First-principles data

We ran r²SCAN on orthorhombic FeNi₂S₃ (C222₁, No. 20) and found that its average volume per atom is 14.5 A^3/atom. When CuNOF4 (I4cm) is calculated with r2SCAN+rVV10, the average volume per atom is 12.9 A^3/atom.